DFT results

When interstitial H in amorphous InGaZnO4 (cooled at 3 K/ps) (charge -1, with H bonded to Ga at 1.58 Å, Zn at 2.00 Å, and 2.42 Å from the nearest O) is calculated with r2SCAN (remark: a learned potential made the glass; this method's wavenumbers just missed their lab check), the frequency of the highest harmonic H mode is 1870 cm-1 and the Bader net charge on hydrogen is -0.42 e.
When an F atom (bonded to C of the surface) of reacted ClF3 (split into ClF (with no bond to the surface), CH3F (with CH3 from the slab, with no bond to the surface) and F (on Si)) on amorphous SiO2 surface with Si-CH3 species at an areal density of 4.1 nm⁻² (adsorbed at an areal density of 0.69/nm²) is calculated with HSE06 ΔSCF on r2SCAN+rVV10 geometries (remark: not checked against measurements; one small patch, and a learned potential made the glass; other products may be lower), the F 1s BE shift (ref. average of the inequivalent Cl-bonded F atoms in ClF3 gas) is -1.97 eV.